Simulation summary

PtGe2 (Fm-3m) (on the lattice of PtSn2) was studied in r2SCAN, where its density of electronic states g(E) within roughly 0.2 eV on either side of the Fermi level equals 0.490 states/eV per atom and its Fermi-surface average of v_F equals 7.506 10⁵ m/s.